DFT results

Calculations on Ni6LiSi6 (#191) with r²SCAN yield a Ni–Si nearest-neighbor distance of 2.33 Å, a NN Si–Si separation of 2.36 Å and a Li–Si nearest-neighbor distance of 2.58 Å.

With r²SCAN+rVV10, we obtain for Sr2YAlTe5 (Cmc21) an Al–Te nearest-neighbor distance of 2.56 Å, an Y–Te nearest-neighbor distance of 3.00 Å and a Sr–Te nearest-neighbor distance of 3.31 Å.

Calculations on CsInPuSe3 (P21/m) with r²SCAN+rVV10 yield an In–Se nearest-neighbor distance of 2.66 Å, a Pu–Se nearest-neighbor distance of 2.86 Å and a Cs–Se nearest-neighbor distance of 3.59 Å.

With r²SCAN, we obtain for Al8ScY3 (#156) a NN Al–Al separation of 2.68 Å, a Sc–Al nearest-neighbor distance of 3.18 Å and an Y–Al nearest-neighbor distance of 3.20 Å.